First-principles data

Formula & Symmetry & Theory & Remark & Relative energy vs. the Pm$\bar{3}$m polymorph [meV/atom] \\
\hline
PbZrO$_{3}$ & Amm2 & GGA-PBEsol & doubtful: it includes the strain energy of another functional's geometry & -45.88 \\